DFT results

clean amorphous InGaZnO4 surface, surface Ga atom (bonded to 4 O, and to N of the adsorbate; 2.0 Å below the adsorbate-free surface's top heavy atom) beside intact adsorbed Sn(NMe2)4, coverage = 0.86/nm2 by r2SCAN ΔSCF on r2SCAN+rVV10 geometries (remark: its lab check passed, but had no case like this; one small patch, and a learned potential made the glass; its calibration, in a metal, may not carry over) => EB(Ga 2p3/2) (adsorbate-free surface E_vac = 0, calibrated to one experimental line) 1123.16 eV